Computed values

crystal & symmetry & system & theory & remark & result \\
\hline
Au2CuIn & #225 & - & r²SCAN & - & ρ 13.98 g/cm³; mean nearest-neighbour (NN) spacing 2.805 Å; cell parameter a 6.478 Å; d_min(Au–any atom) 2.805 Å \\
Ta3MoC4 & R-3m & - & PET-MAD-S 1.6 (machine-learned potential) & without LO-TO splitting & highest Γ-point phonon frequency 631 1/cm \\
VSn2S4Se2 & #164 & - & r2SCAN+D3(BJ) & - & magnetic moment per atom 0.11 μB/atom \\
Be3PbS4 & #215 & - & PBEsol+D3(BJ) & - & directional harmonic mean hole mass ⟨1/m_h*⟩⁻¹ 0.541 m₀ \\
Cs2SrSnGeTe4 & Cm & on the lattice of Cs2SrSnGeSe4 & HSE & - & theoretical energy gap 1.26 eV \\
TiTa6Nb2 & #164 & - & HSE & - & DOS near E_F (about ±0.2 eV) 1.012 states/eV per atom \\
ordered Ba0.5Sr0.5PtSn3 & #38 & - & GGA-PBEsol & - & ΔH_f -0.69 eV/atom \\
Ti15Al6Bi2As & #69 & at the lattice parameters of Ti15In6Bi2As & HSE & - & DOS near E_F (about ±0.4 eV) 0.558 states/eV per atom \\